First-principles data

compound & space group & case & functional & remark & surface energy σ [J m-2] \\
\hline
InGaSb2 & Pmn21 & (100) surface, 8.9 Å film & DFT-PBEsol & - & 0.47 \\
BiSb3Se2Te4 & Cm & (010) surface, 8.4 Å film & revPBE & doubtful: it includes the strain energy of another functional's geometry & 0.13 \\